Calculated properties

Calculations on atomic nitrogen adsorbed on the (111) surface of copper in No. 225 (step-bound N* with 1 Cu(foot), 2 Cu(edge) and 2 Cu(terrace) as bonded neighbors, 1 N* per 7.6 Å of close-packed B step (triangular microfacet), unreconstructed vicinal (332), 11.7 Å terraces) with PBEsol yield a vertical position with respect to the bulk-terminated step edge (positive upward) of -0.68 Å, an in-plane offset Δx from the unrelaxed step edge in the step-down direction of 1.69 Å and a d_min(N-Cu) of 1.91 Å.